Calculations on thermal ALD of Ir on Ir(111) using Ir(EtCp)(COD) and CH<sub>3</sub>CH<sub>2</sub>OH (doses: 10 Pa for 2 s then 100 Pa for 10 s, with 5 s purges, cod: 1,5-cyclooctadiene) with a mean-field microkinetic model on optB88-vdW//rev-vdW-DF2 (worse than guessing on published processes) (remark: this model missed its lab check; the model has no sink for the precursor's carbon, so any that stays limits growth; no growth of Ir, with solid C favoured; that may be false, as this functional puts deposition too far uphill) yield a net Ir gain per ALD cycle at a substrate temperature of 200 °C of 0.00 atoms/nm², a net Ir gain per ALD cycle at a substrate temperature of 300 °C of 0.00 atoms/nm² and a net Ir gain per ALD cycle at a substrate temperature of 400 °C of 0.00 atoms/nm².